monolayer SnTe (SnS type), at +2% biaxial strain, uniform polarization reversal at fixed lattice, at the transition state | r2SCAN+rVV10 (remark: not checked against measurements) | shortest Sn-Te distance (Sn with 5 neighbors): 2.89 Å | longest Sn-Te distance (Sn with 5 neighbors): 3.52 Å